crystal; symmetry; case; theory; result; expt.
Mn3Al2B2 (131) surface; No. 65; -; r²SCAN; workfunction 4.4 eV; -
spinel zinc iron oxide; No. 227; -; HSE; E_form -1.7 eV/atom; formation enthalpy = -1169.4 kJ/mol
rock-salt ScBi; Fm-3m; -; r2SCAN+rVV10; mean atomic volume 27 Å^3/atom; -
Rb2BaO2; Pbcn; -; r²SCAN; bulk modulus 27 GPa; -
rock-salt mercury(II) sulfide; -; -; r²SCAN; "density 9.20 g/cm³; formation energy ΔEcp relative to the most competing phases 179 meV per atom; cohesive energy 1.77 eV/atom; total density of states (TDOS) at EF 0.51 per eV per atom"; "HgS (cinnabar, P3121): density = 8.1 g/cm³; HgS (phase not stated): cohesive energy = 95 kcal/mol"
pyroxene-type BiGaO3; -; -; G0W0@r2SCAN, with spin-orbit coupling where it matters, averaged at 300 K, over all directions; average hole effective mass (G0W0) 1.36 mₑ; -
Gd3ScO6; Cmc21; -; r2SCAN, with HSE06's ε∞; low-frequency dielectric constant 17; -
BaPtSi (110) surface; No. 198; -; r²SCAN; workfunction 2.1 eV; -
Ba4Sn2Bi5 (20-1) surface; No. 10; -; r2SCAN+rVV10; surface energy γ 0.5 J/m²; -
Y2FeCrO6; No. 14; -; HSE; calculated band-gap energy 3.0 eV; -
rosiaite-type strontium metaantimonate; -; -; r²SCAN; bulk modulus 102 GPa; -
RbAgO2; No. 63; -; full matrix elements in PBEsol, on HSE06's bands; μe from full e–ph matrix elements 5 cm2/V·s; -
marcasite-type ruthenium ditelluride; No. 58; -; r2SCANh; E_form -0.5 eV/atom; RuTe2 (pyrite type, Pa-3): formation enthalpy = -179 kJ/mol, or -0.618 eV/atom (298 K)
Ag2InGaTe4; I-4; temperature: 300; GGA-PBEsol; κL along the c axis at 300 K from the phonon BTE with PBEsol 2.22 W/m-K; -
cesium hexafluorostannate(IV) (Cs2SnF6); No. 164; -; HSE; mean atomic volume 20 Å^3/atom; -
Mg6Cu16Si7; No. 225; -; r²SCAN; net spin moment 0.0 μ_B/atom; -
Pd5Se4; P21/c; -; r²SCAN; "modulus of elasticity in shear 30 GPa; Young's modulus 82 GPa"; -
Sr2Cu2ZrSe5; C2/m; -; DD-RSH-CAM with spin-orbit coupling; calculated band-gap energy 0.7 eV; -
Mn2V3O8; No. 29; double counting: following, bands: pbesol, kelvin: 600, wavelength: 633; PBEsol+DMFT at 600 K with a U on the anions; "paramagnetic gap from the DMFT optics calculation 0.4 eV; DMFT-calculated reflectivity R at λ = 633 nm 14 %; absorption coefficient at a wavelength of 633 nm from dynamical mean-field theory 5.2 per μm; photon energy at which an insulator's DMFT absorption coefficient reaches 5 μm⁻¹ 1.9 eV; DMFT solar absorptance of an insulating film 200 nm thick 60 %"; -
LaGaSe2; No. 166; temperature: 600, bands: hse06, carriers: holes, doping: 19; strained cells' stresses (r2SCAN); P-wave modulus M as provided to AMSET 64 GPa; -
TlAgO2; No. 166; -; r²SCAN; "modulus of elasticity in shear 18 GPa; Young's modulus 50 GPa"; -
CaBi2O5; No. 61; -; r2SCAN+rVV10; bulk modulus 84 GPa; -
MnCu3; Pm-3m; (111) surface; r²SCAN; workfunction 4.6 eV; -
CdInSbTe; No. 160; temperature: 300; Boltzmann equation in the hybrid HSE06; "average κL at 300 K (HSE06, BTE) 6.54 W/m-K; lattice thermal conductivity along the least conductive direction at 300 K (BTE, HSE06) 6.19 W/m-K; κL anisotropy (max/min) at 300 K from the HSE06 phonon BTE 1.09; mode-averaged relative phonon linewidth ⟨Γ/ω⟩ (HSE06 + BTE, 300 K) 1.38 %; coherence (tunnelling) conductivity normalised to total κL at 300 K (HSE06 + BTE) 0.77 %"; -